Simulation summary

crystal & space group & case & method & remark & result & experiment \\
\hline
CoAsP & #14 & - & r²SCAN & - & mean atomic volume 14.1 Å³/atom & - \\
Ag$_8$InAl$_7$O$_{16}$ & #164 & - & HSE06 & - & enthalpy of formation -1.87 eV atom⁻¹ & - \\
Cd$_2$SeS & #122 & - & a fit to the RPA's screening (on r2SCAN's bands) & - & screening wavenumber 1.19 Å⁻¹ & - \\
Ti$_2$V$_2$C$_3$ & #166 & - & r2SCAN+rVV10 & - & mean atomic volume 10.4 Å³/atom & - \\
MgCd3Se4 & Pmn21 & - & r2SCAN+rVV10 & - & theoretical band gap E$_g$ 1.63 eV & - \\
Hf$_3$Ge$_2$ & #127 & (201) surface & PBEsol & - & WF 4.30 eV & - \\
ScZr3Sb2 & P4mm & - & r²SCAN & - & mean atomic volume 22.9 Å³/atom & - \\
GdNiSi$_2$ & #63 & (110) surface & r²SCAN & - & WF 3.17 eV & - \\
Sc$_4$AlN$_3$ & #194 & (0001) surface & r²SCAN & - & surface energy γ 1.89 J m⁻² & - \\
Ta$_2$W$_5$ & #166 & - & LDA & - & ρ$_{calc}$ 19.20 g/cm3; energy relative to the most stable decomposition products 3 meV/atom; Fermi-level density of states 0.40 per eV per atom & - \\
Gd2HgO4 & C2/m & - & r2SCAN+rVV10 & the magnetic order is undecided & magnetic moment 0.00 Bohr magnetons per atom & - \\
Na2ZnSnS4 & Pc & - & HSE06 & - & theoretical smallest direct gap 3.25 eV; theoretical band-gap energy (incl. SOC) 3.22 eV & Na2ZnSnS4 (tetragonal, I-4): band gap = 3.1 eV \\